Computed values

[PET-OMat-S (machine-learned potential)] CeLaFe4 (space group F-43m): longitudinal speed of sound in a polycrystal = 3.410 km/s, transverse speed of sound in a polycrystal = 1.453 km/s, elastic Debye temperature = 191.4 K
[MACE-MPA-0 (machine-learned potential)] NbP2 (niobium diphosphide) (space group No. 139): formation energy = -0.58 eV/atom
[MACE-MPA-0 (machine-learned potential)] C15 YIr2 (space group No. 227), -1% biaxial strain in the (001) plane (remark: without LO-TO splitting): highest zone-center phonon frequency = 225 cm-1
[PET-OMat-S (machine-learned potential)] β-bismuth monoiodide (space group No. 12), started as C2/m (form 1) (remark: doubtful: it includes the strain energy of another functional's geometry): formation energy = -0.35 eV/atom; vs lab value: formation enthalpy -13.33 kcal/mol (298 K)
[DFT (PBEsol)] hafnium tungsten titanium oxide Hf2WTiO8 (space group No. 35), -2.4% uniaxial strain along [001]: longest distance from Hf to its first shell of neighbours = 2.093 Å, mean transverse strain = 0.817 %
[WC] lead mercury selenide PbHgSe2, two-dimensional structure: hole mass (harmonic mean over directions) = 0.078 m_e
[r2SCAN meta-GGA] sodium lanthanum zirconium oxide NaLaZr2O6 (space group No. 123): lattice constant a = 4.088 Å, lattice constant c = 8.338 Å, density = 5.247 g/cm³, mean distance to the nearest neighbour = 2.216 Å
[r2SCAN meta-GGA] SnSi4C2Ge3 (space group No. 8), -1% biaxial strain in the (001) plane: volume = 17.3 Å³/atom
[DFT (PBE)] cadmium mercury zinc telluride CdHg2ZnTe4 (space group No. 25): lowest optical phonon at the zone centre (negative if imaginary) = 22.91 cm⁻¹
[PBE+D3(BJ)] BiSb3Se4Te2 (space group No. 6), +1.6% biaxial strain in the (001) plane: longest distance from Bi to its first shell of neighbours = 3.187 Å, strain normal to the (001) plane = -1.798 %
[GFN1-xTB (tight binding)] Nb3MoS2Se6 (space group No. 156) (remark: doubtful: it relaxed to a cell whose proportions differ from the given one's by over 8%): density of states within about 0.4 eV of the Fermi level = 0.791 states/eV per atom
[SevenNet-l3i5 (machine-learned potential)] Ce2SnO6 (space group P-3m1): shear modulus (Hill average) = 58.95 GPa, Young's modulus (Hill average) = 159.5 GPa, elastic constant C11 = 255.2 GPa, elastic constant C12 = 137.5 GPa, elastic constant C13 = 154.1 GPa, elastic constant C33 = 226.2 GPa
[DFT (PBE)] PbSiGe2 (space group No. 216): volume = 27.3 Å³/atom
[rigid-ion Morse (force field)] calcium zirconium tin oxide Ca2ZrSnO6 (space group No. 25) (remark: without LO-TO splitting): highest zone-center phonon frequency = 968 cm-1
[PET-OMAD-S (machine-learned potential)] titanium chromium carbide TiCrC2 (space group No. 166), +1.5% biaxial strain in the (11-20) plane, other dimensions held: energy relative to the unstrained cell = 8.411 meV/atom, mean in-plane stress, positive in tension = 9.980 GPa
[rev-vdW-DF2] PbZnSSe (space group No. 38): density of states within about 0.2 eV of the Fermi level = 0.279 states/eV per atom, mean Fermi velocity = 3.682 10⁵ m/s
[GFN1-xTB (tight binding)] tungsten rhenium sulfide W3ReS8 (space group No. 25), -2.4% uniaxial strain along [001] (remark: doubtful: it relaxed to a cell whose proportions differ from the given one's by over 8%): volume = 16.9 Å³/atom
[DFT (PBE)] filled skutterudite LaRu4As12 (space group Im-3): lowest optical phonon at the zone centre (negative if imaginary) = 61.44 cm⁻¹
[WC] WSe3 (tungsten triselenide) (space group No. 191): volume = 32.1 Å³/atom
[r2SCAN meta-GGA] scandium gallium aluminum nitride Sc2Ga2AlN5 (space group No. 12): mean electron effective mass = 0.51 m_e
[DFT (PBE)] intermetallic MnFe3 (space group No. 187): density of states within about 0.2 eV of the Fermi level = 1.189 states/eV per atom, mean Fermi velocity = 3.239 10⁵ m/s
[r2SCAN meta-GGA] rubidium manganese tantalum oxide RbMn3TaO9 (space group No. 188): net magnetic moment = 0.64 μB/atom
[DFT (PBE)] ordered PbGe0.6Si0.4 (space group No. 8): density of states within about 0.2 eV of the Fermi level = 0.168 states/eV per atom
[DFT-LDA] ScGe2SbTe5 (space group No. 156), +0.5% biaxial strain in the (10-10) plane (remark: doubtful: the k-points may have missed a band edge, or a crossing of bands): mean electron effective mass = 0.46 m_e